First-principles data

CaMg2Al2N4 (Cm) | DD-RSH-CAM | calculated largest energy gap near the Fermi level 4.006 eV | calculated energy of the lowest unoccupied state relative to the highest occupied state 4.006 eV
hexagonal LaNi₆Ge₄ (P-6m2, hexagonal), neutral interstitial N atom, cell size N_atoms = 33 | HSE06 | D(E) averaged from about 0.4 eV below to about 0.4 eV above E_F 0.398 states/eV per atom
orthorhombic In₆NPSb₄ (Pmm2, orthorhombic), neutral vacant In site (next to 1 N), cell size N_atoms = 24 | r2SCAN | D(E) averaged from about 0.4 eV below to about 0.4 eV above E_F 0.355 states/eV per atom
cubic Sc₆SnGeN (F-43m, cubic) | BEEF-vdW | D(E) averaged from about 0.4 eV below to about 0.4 eV above E_F 1.087 states/eV per atom | ΔE_mix vs. Fm-3m Sc₆Sn₂N and Fm-3m Sc₆Ge₂N 9.321 meV atom⁻¹